Simulation summary

| crystal | symmetry | case | functional | remark | result |
|---|---|---|---|---|---|
| monoclinic ZrO2 | No. 14 | substitutional As impurity at the O site, threefold O site, charge +5, As relaxed off the site, like an interstitial beside a vacancy, no free-carrier scattering, 1e20 defects/cm³, averaged over directions | HSE06 (partly with r2SCAN force constants) + T-matrix and Boltzmann transport | the same calculation in r2SCAN missed its lab check on dopants that give free carriers; the defect's scattering is probably a little low; the host's anharmonic force constants fit less well than usual | lattice thermal conductivity at 300 K (free paths limited by boundaries to 20 nm) 3.91 W/(m K); lattice thermal conductivity at 300 K (free paths limited by boundaries to 100 nm) 5.17 W/(m K); lattice thermal conductivity at 300 K (free paths limited by boundaries to 1000 nm) 6.56 W/(m K) |
| amorphous oxide of Ga and Zn in the atomic ratio 5:1 | - | Ga atom (bonded to 5 O; to 6 O without the defect; 3.11 Å from the defect) at interstitial H (charge -1; as H on metal; nearest metals Zn at 1.7 Å, Ga at 1.7 Å, Zn at 2.5 Å, Ga at 2.9 Å and Ga at 3.1 Å) | r²SCAN | such values missed their lab check; a learned potential made the glass; usually not the lowest form at this charge | quadrupole coupling C_Q of ⁷¹Ga 29.3 MHz; field-gradient asymmetry η 0.23 |
| CoSi | No. 198 | chlorine trapped by the cobalt vacancy, Cl next to 5 Si and 2 Co | r²SCAN | - | vibrational energy ħω of Cl in the fixed host (lowest of three modes) 25 meV; vibrational energy ħω of Cl in the fixed host (middle of three modes) 31 meV; vibrational energy ħω of Cl in the fixed host (highest of three modes) 40 meV |
| gas-phase dissociation Hf(vinyl)(NMe2)3⁺ → Hf(vinyl)(NMe2)2⁺ + NMe2 | - | - | ωB97M-V//ωB97X-D3(BJ) | not checked against measurements | dissociation energy at 0 K 2.44 eV |
| oxidation by aqueous H2O2 of the Ge–H bond in SiGe modeled as a Ge(SiH3)2(OH)–H cluster | - | 3 further explicit waters, etchant at 1 mol/L, multistep oxidation | ωB97M-V/C-PCM//B3LYP-D4 | this method missed its lab check; probably too high, as this functional overestimates saddles with a long O-O bond | Gibbs energy of the second transition state relative to the separated reactants (H-O forms, Ge-H breaks and O-O breaks, 25 °C) 155.0 kJ/mol |
| amorphous In-Zn oxide (In:Zn = 2:1) | - | O atom (bonded to 2 In and 1 Zn; to 3 In and 1 Zn without the defect; 1.91 Å from the defect) at interstitial H (charge -1; as a hydroxyl; nearest metals Zn at 2.4 Å, In at 2.5 Å, Zn at 2.6 Å, In at 2.8 Å and In at 3.1 Å) | HSE06 on r2SCAN geometries | such values missed their lab check; a learned potential made the glass; metals trap two of the electrons, and in HSE06 such forms are almost never as stable as charge +1; includes a lasting rearrangement of the glass | quadrupole coupling C_Q of ¹⁷O 2.58 MHz |
| unsupported (111) nanosheet comprising 6 cationic layers of m-Hf0.5Zr0.5O2 (P21/c) | - | Hf and Zr in alternate planes, bare, doped with 2 Y for Hf and 1 O vacancy per 49 Å² cell, dopants in the second cation layer | LDA on r2SCAN+rVV10 geometries | the same calculation in r2SCAN+rVV10 missed its lab check | segregation energy from the film's middle (negative if favorable) -0.561 eV per Y |
| CH3NCH2* on Al-terminated D0₂₃ (tI16) ZrAl3(110) | - | - | detailed balance with unit sticking on RPBE//rev-vdW-DF2 | the same calculation in rev-vdW-DF2 missed its lab check on binding energies | log10 of the desorption rate constant in s⁻¹ (200 °C) 11.6; log10 of the desorption rate constant in s⁻¹ (300 °C) 12.7; log10 of the desorption rate constant in s⁻¹ (400 °C) 13.4 |
| T-phase (P42/nmc) Hf0.5Zr0.5O2 (100) film with 8 layers of metal ions and vacuum on both sides | - | indexed on a 3.6 × 3.6 × 5.2 Å cell, Hf and Zr in alternate planes, with 1 × (O replaced by 2 F) on each face per 37 Å² cell | one-shot HSE06 on r2SCAN+rVV10 orbitals and geometries | not checked against measurements; the bare film is only metastable; it may have no barrier to the lower form; only metastable | energy change from the bare film (per O replaced by 2 F, taking up HF and giving off H2O, negative if favorable) -3.087 eV; change in ionisation energy from the bare film (from the bulk band edge, mean of both faces) 1.15 eV |
| ZrCp(NMe2)3 adsorbed on α-cristobalite SiO2(101) with 4.9 F per nm² | - | coverage 0.61 per nm², intact | r2SCAN+rVV10 | at best metastable, as a reacted form is lower in r2SCAN+rVV10 | net Bader charge on the adsorbate 0.05 e; vacuum level shift on adsorption -0.11 eV |
| ZnEt2 adsorbed on GaAs(100)-(2×2), ending in As dimers with one H each | - | coverage 0.78 per nm², intact | rev-vdW-DF2//r2SCAN+rVV10 | not checked against measurements | adsorption energy (negative if bound) -0.56 eV |
| B-substituted InSb (F-43m, 3.12% B occupancy on the In site, 4.5×10²⁰ cm⁻³) | - | periodic array of neutral dopants, at the undoped r2SCAN+rVV10 lattice, no spin-orbit coupling | LAK on r2SCAN geometries | the same calculation in HSE06 missed its lab check | calculated change in the band gap on doping (between the host-like band edges) -0.173 eV |